Computed values

Li2RbP (space group Pmmn)
functional: r2SCAN
Rb 4p PDOS per atom integrated over occupied states: 6.0
occupied Rb 4p band centre relative to the VBM: -12.20 eV
P 3p PDOS per atom integrated over occupied states: 4.9
occupied P 3p band centre relative to the VBM: -1.14 eV

RhRbSeS (space group R3m)
functional: r2SCAN
average Bader volume of Rb: 25.6 Å^3
average Bader volume of Rh: 15.9 Å^3
average Bader volume of Se: 26.1 Å^3
average Bader volume of S: 22.7 Å^3

InLa5Te4 (space group I4/m)
functional: r2SCAN+rVV10
plasma frequency ωp: 2.91 eV
vF,rms: 5.03 ×10⁵ m/s
product of electrical resistivity ρ and carrier mean free path λ: 30.1 ×10⁻¹⁶ Ω m²
min. plasma freq.: 2.73 eV
largest intraband plasma frequency: 3.24 eV
resistivity–mean free path product along the best axis: 24.6 ×10⁻¹⁶ Ω m²

InGd (space group P4/mmm)
functional: r2SCAN
reflectance at 450 nm: 51 %
reflectance at 550 nm: 52 %
reflectance at 633 nm: 51 %
reflectance at 650 nm: 50 %

RbCu2VS4 (space group Ama2)
functional: r2SCAN
distance between the nearest vanadium and sulfur atoms: 2.15 angstrom
distance between the nearest copper and sulfur atoms: 2.28 angstrom
distance between the nearest rubidium and sulfur atoms: 3.40 angstrom

ErLa2Cs3Te6 (space group C2/m)
functional: r2SCAN+rVV10
distance between the nearest erbium and tellurium atoms: 3.09 angstrom
distance between the nearest lanthanum and tellurium atoms: 3.23 angstrom
distance between the nearest cesium and tellurium atoms: 3.77 angstrom

Ir3La8Te4S (space group R-3m)
functional: r2SCAN+rVV10
absorptive part of the interband relative permittivity at 3 eV: 14
absorptive part of the interband relative permittivity at 5 eV: 9.4

Ti3Al (space group I4/mmm)
functional: r2SCAN
net magnetic moment μ: 0.0 μB/atom

Zn5Y2Ge (space group Cmcm)
functional: r2SCAN
plasma frequency ωp: 3.31 eV
vF,rms: 4.72 ×10⁵ m/s
product of electrical resistivity ρ and carrier mean free path λ: 23.6 ×10⁻¹⁶ Ω m²
min. plasma freq.: 2.03 eV
largest intraband plasma frequency: 4.65 eV
resistivity–mean free path product along the best axis: 12.5 ×10⁻¹⁶ Ω m²

LaAg8Sn3 (space group P3m1)
functional: r2SCAN
Fermi-level density of states: 0.35 per eV per atom

InBaLiBr4 (space group P2_1/m)
functional: r2SCAN+rVV10
Li-site Vzz: -0.028 ×10²¹ V/m²
EFG asymmetry parameter η at the Li site: 0.89
magnitude of the Li quadrupole coupling constant: 0.027 MHz
highest-frequency Li NQR line: 0.015 MHz
Ba-site Vzz: -7.60 ×10²¹ V/m²
EFG asymmetry parameter η at the Ba site: 0.37

ZnNiHf2N (space group P4/nmm)
functional: r2SCAN
average Bader volume of Hf: 13.2 Å^3
average Bader volume of Ni: 16.5 Å^3
average Bader volume of Zn: 12.7 Å^3
average Bader volume of N: 13.3 Å^3